Simulation summary

We ran r²SCAN on Al replacing Zn (site 6 of 8) in Zn₈S₅Te₃ in No. 8 (6.25% Al) and found that its lattice constant a is 27.08 Å, its lattice constant b is 4.063 Å, its lattice constant c is 6.902 Å, its mean distance from the doped site to its 4 nearest neighbours is 2.427 Å and its change in volume per atom is 0.856 %.

When Pd2Sn in P-62m is calculated with r2SCAN-L (remark: doubtful: it includes the strain energy of another functional's geometry), the energy of formation is -0.48 eV/atom.

We ran rMS-RPBEl on a neutral Mo antisite on the Hf site in Mo₄Hf₂CN₅ in No. 5 (36-atom cell, from the pure elements) (remark: doubtful: it includes the strain energy of another functional's geometry) and found that its defect formation energy is 1.79 eV.

When a (100)-oriented film of InCo₂Hf₂ (about 7 Å thick (on the ordered crystal's own axes), with Mn for the outermost Co) is calculated with HSEsol, the work function is 3.99 eV.